First-principles data

unsupported 6-cation-layer (001) slab cleaved from ferroelectric o-HfO2 (Pca21), polar axis c, 1×2 cell, with 3 × (F⁻ added on the positive face and O replaced by F on the negative face) per 52 Å² cell
functional: HSE06 on r²SCAN+rVV10 geometries
remark: not checked against measurements; it may have no barrier to the lower form; only metastable
vacuum level (VL) offset of the +P face with respect to the −P face: -0.09 eV

unsupported 10-cation-layer (011) slab cleaved from ferroelectric o-ZrO2 (Pca21), polar axis c, bare
functional: PBEsol on r²SCAN+rVV10 geometries
remark: not checked against measurements; it may have no barrier to the lower form; only metastable
vacuum level (VL) offset of the +P face with respect to the −P face: -1.73 eV

unsupported 6-cation-layer (001) slab cleaved from ferroelectric o-Hf0.5Zr0.5O2 (Pca21), polar axis c, Hf and Zr in alternate planes, with 2 NH3 taken up on each face per 26 Å² cell, faces named by its polarization as cut
functional: r²SCAN on r²SCAN+rVV10 geometries
remark: not checked against measurements; the film left that phase as it relaxed, and what it became depends on the search; sensitive to the arrangement of H
vacuum level (VL) offset of the +P face with respect to the −P face: -0.01 eV